PBEsol run on CoRb2F4 (space group I4/mmm, No. 139), ε_[110] = -1%, uniaxial finished: net moment = 0.4 μB per atom
PBEsol run on NiCo5ZrGe6 (space group Cmm2, No. 35), (010) in-plane biaxial strain of +1% finished: net moment = 0.0 μB per atom
PBEsol run on NdRbS2 (space group R-3m, No. 166) finished: net moment = 0.8 μB per atom
HSE06 run on Cu4As6N12O (space group I-43m), at 3 GPa finished: net moment = 0.2 μB per atom
LDA run on CoMo2Ti (space group Imm2, No. 44), ferromagnetic alignment finished: net moment = 0.2 μB per atom
PBEsol run on Al3Co4Ti (space group I4/mmm, No. 139), external pressure of 9 GPa finished: net moment = 0.1 μB per atom
LDA run on Co5Ru (space group Cmmm, No. 65) finished: net moment = 1.0 μB per atom
HLE16 run on C12H20CoN2O12 (space group C2/m, No. 12), external pressure of 0.5 GPa finished: net moment = 0.1 μB per atom
HSE06 run on CuPdCo4 (space group P-6, No. 174), in the unit cell of Co4NiCu finished: net moment = 1.3 μB per atom
MS0 run on Ag2Sb2MnTe6 (space group C2/m) finished: net moment = 0.3 μB per atom
r2SCAN run on Ir3Fe (space group Pm-3m, No. 221), [110] axis strained by +2.25%, remaining dimensions unchanged finished: net moment = 0.0 μB per atom
MS-B86bl run on Y3CoZn2 (space group P4/mmm) finished: net moment = 0.1 μB per atom
r²SCAN+rVV10 run on CoVTa5Sb (space group Pmm2, No. 25) finished: net moment = 0.3 μB per atom
HSE06 run on Mn4Sr2Si3Ge (space group Amm2, No. 38), external pressure of 6 GPa finished: net moment = 1.4 μB per atom
r2SCAN run on FeMn (space group P6mm, No. 183) finished: net moment = 3.2 μB per atom
HSE03 run on H6VO3F3 (space group R3m, No. 160) finished: net moment = 0.2 μB per atom